First-principles data

Compound; System; Functional; Remark; Net s spin on the atom (in its PAW sphere) [electrons]; Net p spin on the atom (in its PAW sphere) [electrons]; Net d spin on the atom (in its PAW sphere) [electrons]
non-crystalline InGaZnO4 formed by cooling at 270 kelvin per picosecond; "In atom (neighbours O at 2.06, 2.07, 2.14, 2.14 and 2.20 Å; nearest metal Zn at 2.94 Å; 4.93 Å from the defect) at an O vacancy (charge +1; the missing O was bonded to 1 In and 3 Zn; nearest metals In at 1.8 Å, Zn at 2.2 Å, Zn at 2.4 Å, Zn at 2.5 Å and Ga at 3.5 Å)"; HSE06 on r2SCAN geometries; "a learned potential made the glass; it may ionize in a larger cell; this form is never the stable one in HSE06"; 0.003; 0.001; 0.001